Calculated properties

Compound; Space group; Functional; Volume [Å³ per atom]
C9H11BO4; P-1; r²SCAN+rVV10; 8.5
rubidium iron chloride (RbFeCl₃); C2/c; r²SCAN+U; 26.3
Ho₄Co₃Ga₁₆ intermetallic; P4/mmm; r2SCAN; 16.9
CLa₃S₂; Fddd; r2SCAN; 24.2
nickel gallium germanide (Ni₆GaGe); Fm3̄m; r2SCAN; 11.1
C14H17N3O2; P-1; r²SCAN+rVV10; 9.4
BaPt4B4; I4/m; r2SCAN; 14.2
FePd₇Cu₄ intermetallic; P3̄m1; r2SCAN; 13.7
rubidium gadolinium manganese telluride (RbGdMnTe₃); Cmcm; r²SCAN+rVV10; 34.7
Zr₄MnFe₃ intermetallic; P4/mmm; r2SCAN; 17.1
C11H16ClNO3; P-1; r²SCAN+rVV10; 8.9
La₄N₃O; Cmmm; r2SCAN; 18.2
Sr₂CaAu₂ intermetallic; P4/mbm; r2SCAN; 30.6
thallium rhodium neptunium selenide (TlRhNpSe₃); Cmcm; r²SCAN+rVV10; 25.0
cesium potassium gallium phosphide (Cs₂KGaP₂); Ibam; r²SCAN+rVV10; 31.6
Sr2LaZn; P4mm; r2SCAN; 39.3